Simulation summary

Formula & Symmetry & Case & Method & Remark & Calculated E$_{gap}$ [eV] \\
\hline
orthorhombic Ca$_2$CoCuO$_4$ & Cmmm, no. 65 & - & HSE06 & doubtful & 2.31 \\
tetragonal Ag$_2$CuSbTe$_4$ & I-42m, no. 121 & (100) surface, 6.2-Å-thick slab & HSE06 & - & 0.00 \\
orthorhombic K$_2$Ag$_2$GeS$_4$ & Fddd, no. 70 & (001) surface, 15.5-Å-thick slab & HSE12s & - & 3.17 \\
tetragonal TiRh$_4$Al$_5$ & P4/mmm, no. 123 & (110) surface, 8.3-Å-thick slab & HISS & - & 0.00 \\